First-principles data

SrS3(100) surface (Aea2), 13.5 Å thick by PBEsol → theoretical VBM–CBM gap 0.95 eV
Ta2MoAlN2 (P21/m), neutral aluminum on the tantalum site (Al_Ta) (site 2 of 2), 24-atom simulation cell by HSE06 → N(E) within ~0.4 eV of E_F 0.159 states/eV per atom
NbW3S8 (Pm) by r²SCAN → N(E) within ~0.4 eV of E_F 0.253 states/eV per atom
Sr3Mn2O7 (I4/mmm), Re substituting for Mn, 1 in 8 by r²SCAN (remark: not the ground state) → net spin magnetization integrated over the cell 22 μB, largest single-site spin moment (m_max) 2.917 μB
Ti5Sn3 (P63/mcm), Mn substituting for Ti (15-fold site), 1 in 20 by mBEEF → N(E) within ~0.4 eV of E_F 0.776 states/eV per atom, spin polarization near the Fermi level 2.60 %, net spin magnetization integrated over the cell 4.002 μB, largest single-site spin moment (m_max) 3.897 μB
Ta2MnFe (Fm-3m) by PBEsol+DMFT → largest paramagnetic-state d-shell local moment at long times 0.849 μB, maximum equal-time d-shell moment 1.839 μB, mass enhancement factor 1.990
NbRhNi (Amm2), (100) surface, 17.3 Å film by LDA → work function Φ 4.76 eV
TaWS4 (Pmmn), neutral Ta-on-W antisite, 24-atom cell, from the pure elements by rev-vdW-DF2 (remark: doubtful: it includes the strain energy of another functional's geometry) → defect formation energy -0.67 eV
HNiOCl (Cm) by PBEsol → largest single-site spin moment (m_max) 1.524 μB
RhPt2Ga2 (P-3m1), neutral gallium on the platinum site (Ga_Pt), 45-atom simulation cell by r²SCAN → average nearest-neighbor outward relaxation at the defect site 0.003 Å, maximum host-atom displacement 0.136 Å
TiMo2(0001) surface (P-3m1), 8.3 Å thick by LDA (remark: doubtful: it includes the strain energy of another functional's geometry) → surface formation energy 3.60 J m-2
zinc-blende MgSe, silicon-for-magnesium substitution (Si_Mg), 12.5% Si-doped by DD-r2SCANH → theoretical largest spacing between adjacent energy levels near the Fermi level 2.078 eV, theoretical energy gap between occupied and unoccupied states 2.078 eV; vs expt.: undoped MgSe (zincblende, F-43m): band gap 4.0 eV
FeCo2Al8 (Immm) by EAM (force field) (remark: not the ground state; doubtful: it relaxed to a cell whose proportions differ from the given one's by over 8%) → lowest q = 0 optical phonon frequency ν_opt (minus sign if imaginary) 83.03 cm^-1
ilmenite NiTiO3 (R-3), aluminum-for-titanium substitution (Al_Ti), 1/8 substitution by HSE06 (remark: not the ground state) → theoretical largest spacing between adjacent energy levels near the Fermi level 3.481 eV, theoretical energy gap between occupied and unoccupied states 0.077 eV, net spin magnetization integrated over the cell 15 μB, largest single-site spin moment (m_max) 1.728 μB
PdZrAs2(100) surface (P4/nmm), 5.8 Å thick by MGGAC → work function Φ 4.65 eV
Sc2GaAlN4 (Pm) by HSE06 → theoretical largest spacing between adjacent energy levels near the Fermi level 3.804 eV, theoretical energy gap between occupied and unoccupied states 3.804 eV
CdHg2ZnTe4 (P-42m), Sb substituting for Zn, 1 in 4 by vdW-DF2 (remark: doubtful) → net spin magnetization integrated over the cell 0.164 μB, largest single-site spin moment (m_max) 0.022 μB
Ti2GaC MAX phase (P63/mmc), Pt substituting for Ti, 1 in 16 by OFR2 → N(E) within ~0.4 eV of E_F 0.462 states/eV per atom
TiNbSe (P4/nmm), phosphorus-for-selenium substitution (P_Se), 1/8 substitution by r2SCAN+D3(BJ) → N(E) within ~0.4 eV of E_F 0.611 states/eV per atom
TiCrAlC(11-20) surface (P-6m2), 5.8 Å thick by LDA → work function Φ 3.59 eV
Y2RuFe3 (P63/mmc) by PBEsol+DMFT → largest paramagnetic-state d-shell local moment at long times 1.247 μB, maximum equal-time d-shell moment 2.145 μB
In3AlN3P (P3m1), oxygen-for-nitrogen substitution (O_N) (next to 1 Al), 1/12 substitution by optPBE-vdW (remark: doubtful: it includes the strain energy of another functional's geometry) → ΔE_sub -2.22 eV
HfSnS2Te2 (P-3m1), neutral Sn vacancy, 24-atom cell by OFR2 → N(E) within ~0.4 eV of E_F 0.256 states/eV per atom
RbLiTeCl6 (P312), neutral Rb interstitial, 27-atom cell by r2SCAN+D4 → net spin magnetization integrated over the cell 1 μB, largest single-site spin moment (m_max) 0.141 μB
Ti3MnCr4 (Im-3m) by r²SCAN → theoretical VBM–CBM gap 0.00 eV
LaYAl2(110) surface (P4/mmm), 15.5 Å thick by HSE06 → theoretical VBM–CBM gap 0.00 eV
HfZrCS (R3m) by r²SCAN → unit-cell parameter a 3.388 Å, lattice parameter c 18.33 Å, density ρ 8.583 g/cm^3, mean distance to the closest neighbouring atom 2.385 Å, minimum interatomic distance 2.250 Å
Rh4CuNi3Al4 (Amm2) by r²SCAN → density ρ 6.945 g/cm^3, mean distance to the closest neighbouring atom 2.439 Å, unit-cell parameter a 5.379 Å, unit-cell edge length b 8.693 Å, lattice parameter c 7.763 Å, mean Cu–neighbor distance (10 nearest neighbors) 2.758 Å
Hf2NiCu3Ga2 (P3m1), neutral gallium monovacancy (V_Ga) (next to 6 Cu), 32-atom supercell, elemental reference states by PET-OMAD-S (machine-learned potential) → defect formation energy 2.47 eV
NbV4Pt5 (P4/mmm) by MACE-MPA-0 (machine-learned potential) → bulk modulus 245 GPa
Sr5As3H (P63/mcm), sulfur-for-arsenic substitution (S_As), 1/12 substitution by r²SCAN → unit-cell parameter a 8.957 Å, lattice parameter c 7.078 Å, mean dopant–neighbour distance over the 7 closest atoms 3.214 Å, relative change in volume per atom -0.861 %
Ti4CrAlC2 (P-6m2) by PBEsol+DMFT → largest paramagnetic-state d-shell local moment at long times 3.745 μB, maximum equal-time d-shell moment 3.961 μB